First-principles data

the reaction 1/3 Al(CH3)3(g) + CoCl2(g) → Co(s) + 1/3 AlCl3(g) + CH3Cl(g) by rev-vdW-DF2 (remark: this method missed its lab check, putting depositions too far uphill) → ΔE_rxn (electronic) -2.32 eV, Gibbs free energy of reaction at 200 °C and 1 bar partial pressure of each gas -2.02 eV, Gibbs free energy of reaction at 300 °C and 1 bar partial pressure of each gas -1.96 eV, Gibbs free energy of reaction at 400 °C and 1 bar partial pressure of each gas -1.90 eV
reaction 3 WOF4(g) + 1/2 chd(g) → W(s) + 2 WF6(g) + 3 CO(g) + 2 H2(g), chd: 1,3-cyclohexadiene by rev-vdW-DF2 (remark: this method missed its lab check, putting depositions too far uphill) → ΔE_rxn (electronic) 5.70 eV, Gibbs free energy of reaction at 200 °C and 1 bar partial pressure of each gas 2.99 eV, Gibbs free energy of reaction at 300 °C and 1 bar partial pressure of each gas 2.53 eV, Gibbs free energy of reaction at 400 °C and 1 bar partial pressure of each gas 2.07 eV
Rh(s) growth from the gas-phase reactants Rh(CH2CHCH2)(CO)2 + 8 H2O with 5 CO2 and 21/2 H2 as gaseous by-products by optB88-vdW//rev-vdW-DF2 (remark: this method missed its lab check, putting depositions too far uphill) → ΔE_rxn (electronic) 1.92 eV, Gibbs free energy of reaction at 200 °C and 1 bar partial pressure of each gas -2.89 eV, Gibbs free energy of reaction at 300 °C and 1 bar partial pressure of each gas -3.51 eV, Gibbs free energy of reaction at 400 °C and 1 bar partial pressure of each gas -4.17 eV
the reaction [Al(CH3)2Cl]2(g) + 1/3 [CuI]3(g) → Cu(s) + Al(CH3)2I(g) + Al(CH3)Cl2(g) + CH3(g) by optB88-vdW//rev-vdW-DF2 (remark: this method missed its lab check, putting depositions too far uphill) → ΔE_rxn (electronic) 2.34 eV, Gibbs free energy of reaction at 200 °C and 1 bar partial pressure of each gas 0.90 eV, Gibbs free energy of reaction at 300 °C and 1 bar partial pressure of each gas 0.64 eV, Gibbs free energy of reaction at 400 °C and 1 bar partial pressure of each gas 0.37 eV
the reaction Ru(EtCp)(dmpd)(g) + 10 O3(g) → Ru(s) + 14 CO2(g) + 8 H2(g) + 2 H2O(g), dmpd: 2,4-dimethylpentadienyl by optB88-vdW//rev-vdW-DF2 (remark: this method missed its lab check, putting depositions too far uphill) → ΔE_rxn (electronic) -73.07 eV, Gibbs free energy of reaction at 200 °C and 1 bar partial pressure of each gas -82.05 eV, Gibbs free energy of reaction at 300 °C and 1 bar partial pressure of each gas -83.71 eV, Gibbs free energy of reaction at 400 °C and 1 bar partial pressure of each gas -85.37 eV
the reaction MoF5(g) + 17/4 SiH4(g) → MoSi2(s) + 1/4 SiF4(g) + 2 SiF2(g) + 17/2 H2(g) by rev-vdW-DF2 (remark: this method missed its lab check, putting depositions too far uphill) → ΔE_rxn (electronic) -4.67 eV, Gibbs free energy of reaction at 200 °C and 1 bar partial pressure of each gas -7.83 eV, Gibbs free energy of reaction at 300 °C and 1 bar partial pressure of each gas -8.42 eV, Gibbs free energy of reaction at 400 °C and 1 bar partial pressure of each gas -9.02 eV
the reaction Ti(C6H6)2(g) + Si2H6(g) → TiSi2(s) + C6H6(g) + 3 C2H2(g) + 3 H2(g) by optB88-vdW//rev-vdW-DF2 (remark: this method missed its lab check, putting depositions too far uphill) → ΔE_rxn (electronic) 5.23 eV, Gibbs free energy of reaction at 200 °C and 1 bar partial pressure of each gas 1.58 eV, Gibbs free energy of reaction at 300 °C and 1 bar partial pressure of each gas 0.90 eV, Gibbs free energy of reaction at 400 °C and 1 bar partial pressure of each gas 0.20 eV
reaction Mo((CH3)3CN)2(N(CH3)2)2(g) + 12 HCOOH(g) → Mo(s) + 2 CH3C(CH2)CH3(g) + 8 CO2(g) + 8 CO(g) + 13 H2(g) + 4 NH3(g) by rev-vdW-DF2 (remark: this method missed its lab check, putting depositions too far uphill) → ΔE_rxn (electronic) 10.33 eV, Gibbs free energy of reaction at 200 °C and 1 bar partial pressure of each gas -6.67 eV, Gibbs free energy of reaction at 300 °C and 1 bar partial pressure of each gas -9.55 eV, Gibbs free energy of reaction at 400 °C and 1 bar partial pressure of each gas -12.45 eV
net deposition reaction 5 Ti(CH3CH(CH3)O)4(gas) + 3 SiCl4(gas) = Ti5Si3(solid) + 20 CH3C(CH3)O(gas) + 4 H2(gas) + 12 HCl(gas) by rev-vdW-DF2 (remark: this method missed its lab check, putting depositions too far uphill) → ΔE_rxn (electronic) 38.79 eV, Gibbs free energy of reaction at 200 °C and 1 bar partial pressure of each gas 14.13 eV, Gibbs free energy of reaction at 300 °C and 1 bar partial pressure of each gas 9.71 eV, Gibbs free energy of reaction at 400 °C and 1 bar partial pressure of each gas 5.31 eV
reaction 2 CoSi2(s) + CoH(PF3)4(g) → 2 CoP2(s) + CoSi(s) + 3 SiF4(g) + 1/2 H2(g) by optB88-vdW//rev-vdW-DF2 (remark: this method missed its lab check, putting depositions too far uphill) → ΔE_rxn (electronic) -10.19 eV, Gibbs free energy of reaction at 200 °C and 1 bar partial pressure of each gas -11.74 eV, Gibbs free energy of reaction at 300 °C and 1 bar partial pressure of each gas -12.03 eV, Gibbs free energy of reaction at 400 °C and 1 bar partial pressure of each gas -12.31 eV
reaction Ir(CH2CHCHCH2)Cp(g) + 31/10 N2H4(g) → Ir(s) + 31/5 HCN(g) + 3 H2(g) + 14/5 CH4(g) by rev-vdW-DF2 (remark: this method missed its lab check, putting depositions too far uphill) → ΔE_rxn (electronic) 2.62 eV, Gibbs free energy of reaction at 200 °C and 1 bar partial pressure of each gas -4.26 eV, Gibbs free energy of reaction at 300 °C and 1 bar partial pressure of each gas -5.43 eV, Gibbs free energy of reaction at 400 °C and 1 bar partial pressure of each gas -6.61 eV
reaction 7/2 Ti(N(CH3)2)2Cl2(g) + 1/2 Si2Cl6(g) → TiSi(s) + 5/2 TiCl4(g) + 7 CH3NCH2(g) + 7/2 H2(g) by rev-vdW-DF2 (remark: this method missed its lab check, putting depositions too far uphill) → ΔE_rxn (electronic) 10.23 eV, Gibbs free energy of reaction at 200 °C and 1 bar partial pressure of each gas 3.09 eV, Gibbs free energy of reaction at 300 °C and 1 bar partial pressure of each gas 1.88 eV, Gibbs free energy of reaction at 400 °C and 1 bar partial pressure of each gas 0.65 eV
reaction of gaseous ZrCl4 with 6 SiHCl3(g) to give solid ZrSi2, 4 SiCl4(g) and 6 HCl(g) by optB88-vdW//rev-vdW-DF2 (remark: this method missed its lab check, putting depositions too far uphill) → ΔE_rxn (electronic) 5.60 eV, Gibbs free energy of reaction at 200 °C and 1 bar partial pressure of each gas 4.15 eV, Gibbs free energy of reaction at 300 °C and 1 bar partial pressure of each gas 3.87 eV, Gibbs free energy of reaction at 400 °C and 1 bar partial pressure of each gas 3.58 eV
the reaction Pt(CH3)2(CO)2(g) + 2 NH3(g) → Pt(s) + 2 HCN(g) + 2 CO(g) + 5 H2(g) by optB88-vdW//rev-vdW-DF2 (remark: this method missed its lab check, putting depositions too far uphill) → ΔE_rxn (electronic) 5.39 eV, Gibbs free energy of reaction at 200 °C and 1 bar partial pressure of each gas 0.70 eV, Gibbs free energy of reaction at 300 °C and 1 bar partial pressure of each gas -0.04 eV, Gibbs free energy of reaction at 400 °C and 1 bar partial pressure of each gas -0.79 eV
the reaction 3/2 [Cu(Me-amd)]2(g) + 4 Al(CH3)3(g) → Cu3Al(s) + 3 Al(Me-amd)(CH3)2(g) + 6 CH3(g), Me-amd: N,N'-dimethylacetamidinate by r2SCAN+rVV10//rev-vdW-DF2 (remark: this method missed its lab check, putting depositions too far uphill) → ΔE_rxn (electronic) 2.24 eV, Gibbs free energy of reaction at 200 °C and 1 bar partial pressure of each gas -0.59 eV, Gibbs free energy of reaction at 300 °C and 1 bar partial pressure of each gas -1.08 eV, Gibbs free energy of reaction at 400 °C and 1 bar partial pressure of each gas -1.57 eV
reaction 19/13 ZrAl3(s) + ZrCpCl3(g) → 11/13 Al4C3(s) + AlCl3(s) + 32/13 ZrC(s) + 5/2 H2(g) by optB88-vdW//rev-vdW-DF2 (remark: this method missed its lab check, putting depositions too far uphill) → ΔE_rxn (electronic) -3.34 eV, Gibbs free energy of reaction at 200 °C and 1 bar partial pressure of each gas -4.19 eV, Gibbs free energy of reaction at 300 °C and 1 bar partial pressure of each gas -4.23 eV, Gibbs free energy of reaction at 400 °C and 1 bar partial pressure of each gas -4.29 eV
reaction Mo2N(s) + MoCl4(g) → 2 MoCl2(s) + MoN(s) by r2SCAN+rVV10//rev-vdW-DF2 (remark: this method missed its lab check, putting depositions too far uphill) → ΔE_rxn (electronic) -2.58 eV, Gibbs free energy of reaction at 200 °C and 1 bar partial pressure of each gas -1.30 eV, Gibbs free energy of reaction at 300 °C and 1 bar partial pressure of each gas -1.05 eV, Gibbs free energy of reaction at 400 °C and 1 bar partial pressure of each gas -0.80 eV
reaction Co(CO)3(NO)(g) + 2 SiH3N(CH3)2(g) → CoSi2(s) + HN(CH3)2(g) + HCN(g) + 4 CO(g) + 7/2 H2(g) + NH3(g) by RPBE//rev-vdW-DF2 (remark: this method missed its lab check, putting depositions too far uphill) → ΔE_rxn (electronic) 2.02 eV, Gibbs free energy of reaction at 200 °C and 1 bar partial pressure of each gas -3.14 eV, Gibbs free energy of reaction at 300 °C and 1 bar partial pressure of each gas -4.10 eV, Gibbs free energy of reaction at 400 °C and 1 bar partial pressure of each gas -5.05 eV
reaction Cu(P(CH3)3)(acac)(g) + 3 Al(C2H5)3(g) → CuAl2(s) + Al(C2H5)2(acac)(g) + P(CH3)3(g) + 7/2 C2H4(g) + 7/2 C2H6(g), acac: acetylacetonate by optB88-vdW//rev-vdW-DF2 (remark: this method missed its lab check, putting depositions too far uphill) → ΔE_rxn (electronic) -2.14 eV, Gibbs free energy of reaction at 200 °C and 1 bar partial pressure of each gas -5.07 eV, Gibbs free energy of reaction at 300 °C and 1 bar partial pressure of each gas -5.64 eV, Gibbs free energy of reaction at 400 °C and 1 bar partial pressure of each gas -6.19 eV
reaction Ni(iPr-dad)2(g) + SiH4(g) → NiSi(s) + 2 iPr-dad(g) + 2 H2(g), iPr-dad: 1,4-diisopropyl-1,4-diazabutadiene by rev-vdW-DF2 (remark: this method missed its lab check, putting depositions too far uphill) → ΔE_rxn (electronic) -0.38 eV, Gibbs free energy of reaction at 200 °C and 1 bar partial pressure of each gas -2.04 eV, Gibbs free energy of reaction at 300 °C and 1 bar partial pressure of each gas -2.36 eV, Gibbs free energy of reaction at 400 °C and 1 bar partial pressure of each gas -2.68 eV
reaction of gaseous HfI4 with 2 Si2H6(g) to give solid HfSi2, 2 SiI2(g) and 6 H2(g) by RPBE//rev-vdW-DF2 (remark: this method missed its lab check, putting depositions too far uphill) → ΔE_rxn (electronic) 3.08 eV, Gibbs free energy of reaction at 200 °C and 1 bar partial pressure of each gas 0.10 eV, Gibbs free energy of reaction at 300 °C and 1 bar partial pressure of each gas -0.45 eV, Gibbs free energy of reaction at 400 °C and 1 bar partial pressure of each gas -1.02 eV
reaction Cu(hfac)(vtms)(g) + [AlCl3]2(g) + 2 H2(g) → CuAl(s) + Al(hfac)Cl2(g) + vtms(g) + 4 HCl(g), hfac: hexafluoroacetylacetonate, vtms: vinyltrimethylsilane, SiC5H12 by r2SCAN+rVV10//rev-vdW-DF2 (remark: this method missed its lab check, putting depositions too far uphill) → ΔE_rxn (electronic) 3.02 eV, Gibbs free energy of reaction at 200 °C and 1 bar partial pressure of each gas 1.47 eV, Gibbs free energy of reaction at 300 °C and 1 bar partial pressure of each gas 1.16 eV, Gibbs free energy of reaction at 400 °C and 1 bar partial pressure of each gas 0.85 eV
reaction 5 Ni(CH2CHCH2)Cp(g) + 8 AlCl3(g) + 29/2 H2(g) → Ni5Al3(s) + 5 AlCp(g) + 5 C2H2(g) + 5 CH4(g) + 24 HCl(g) by r2SCAN+rVV10//rev-vdW-DF2 (remark: this method missed its lab check, putting depositions too far uphill) → ΔE_rxn (electronic) 29.31 eV, Gibbs free energy of reaction at 200 °C and 1 bar partial pressure of each gas 20.94 eV, Gibbs free energy of reaction at 300 °C and 1 bar partial pressure of each gas 19.21 eV, Gibbs free energy of reaction at 400 °C and 1 bar partial pressure of each gas 17.50 eV
the reaction Zr(CH3O)(MeCp)2(CH3)(g) + 3 Al(CH3)3(g) → ZrAl3(s) + 11/3 cyclo[C(CH2)CHCHCHCH](g) + CO(g) + 25/2 H2(g) by r2SCAN+rVV10//rev-vdW-DF2 (remark: this method missed its lab check, putting depositions too far uphill) → ΔE_rxn (electronic) 14.10 eV, Gibbs free energy of reaction at 200 °C and 1 bar partial pressure of each gas 5.08 eV, Gibbs free energy of reaction at 300 °C and 1 bar partial pressure of each gas 3.67 eV, Gibbs free energy of reaction at 400 °C and 1 bar partial pressure of each gas 2.24 eV